[r²SCAN] AlAs in F-43m, (111) biaxial tension, equal in-plane strains, zero out-of-plane normal stress: bond distance r_Al–As (bond with the largest elongation, ε_biaxial = 0%) = 2.457 Å, bond distance r_Al–As (bond with the largest elongation, ε_biaxial = 0.8%) = 2.470 Å, bond distance r_Al–As (bond with the largest elongation, ε_biaxial = 2%) = 2.490 Å, bond distance r_Al–As (bond with the largest elongation, ε_biaxial = 4%) = 2.526 Å, bond distance r_Al–As (bond with the largest elongation, ε_biaxial = 6%) = 2.562 Å, bond distance r_Al–As (bond with the largest elongation, ε_biaxial = 8%) = 2.601 Å